At the r2SCAN meta-GGA level, Ag12Al5In (P-62m, hexagonal) shows a density of 8.430 g/cm³, a mean distance to the nearest neighbour of 2.758 Å, a lattice constant a of 7.799 Å, a lattice constant c of 5.774 Å and a mean distance from the In site to its 11 nearest neighbours of 2.861 Å. According to LAK, In2GaB2N5 (R3m, rhombohedral) has a hole mass (harmonic mean over directions) of 0.529 m_e. At the MACE-MPA-0+D3(BJ) (machine-learned potential) level, KIrS2 (P-3m1, trigonal) shows an elastic constant C44 of 28.53 GPa, a Poisson's ratio (Hill average) of 0.268, a longitudinal speed of sound in a polycrystal of 4.484 km/s, a transverse speed of sound in a polycrystal of 2.526 km/s and an elastic Debye temperature of 307.5 K. According to TPSS, Ga3Al2P4As (R3m, rhombohedral) (under biaxial strain of +1.5% in the (0001) plane) has a hole mass (harmonic mean over directions) of 0.236 m_e, an energy relative to the unstrained cell of 5.212 meV/atom and a mean in-plane stress, positive in tension of 2.576 GPa. According to rev-vdW-DF2, Cs3RbCl4 (Im-3m, cubic) has a volume of 33.7 Å³ per atom. At the DFT (PBEsol) level, Ta2In2C (R-3m, rhombohedral) shows a formation energy of -0.36 eV per atom. According to DFT-LDA, Ba2SrIrO6 (Fm-3m, cubic) has a density of states within about 0.2 eV of the Fermi level of 0.541 states/eV per atom, a spin polarisation near the Fermi level of 26.76 % and a largest spin moment on one atom of 1.170 μB. At the rev-vdW-DF2 level, MoWO6 (P4mm) (-2.4% uniaxial strain along [110], other dimensions held) (remark: doubtful: the gap is so narrow that the bands may be inverted) shows a mean electron effective mass of 0.34 electron masses. At the BEEF-vdW level, β-U3O8 (remark: doubtful: it includes the strain energy of another functional's geometry) shows an energy relative to the Cmmm structure of 1.15 meV/atom. According to DFT (PBEsol), Sn2Cd6S7Se (P3m1, trigonal) has a calculated smallest direct gap of 0.875 eV. According to DD-RSH-CAM, BaHfAs2O8 (P-3m1, trigonal) has a calculated smallest direct gap of 7.978 eV and a median energy of the optical transitions of 14.13 eV. According to DFT (PBEsol), NaCl-type MgTe (+0.5% [001] uniaxial strain) has an onset of strong absorption (10 per μm) of 2.447 eV, a reflectance at 589 nm of 33.46 %, a refractive index at 589 nm of 3.744, an extinction coefficient at 589 nm of 0.009, a refractive index at 193 nm of 1.143 and an extinction coefficient at 193 nm of 2.705.